{"compound": "CaAuBi2(100)", "space_group": "P4/nmm", "system": "11.7 Å slab", "method": "r²SCAN", "electronic density of states near the Fermi level (within about 0.2 eV) [states/eV per atom]": 0.440}
{"compound": "BaRuPF", "space_group": "P4/nmm", "system": "(100) surface, 10.2 Å film", "method": "GGA-PBEsol", "E_surf [J/m2]": 1.16}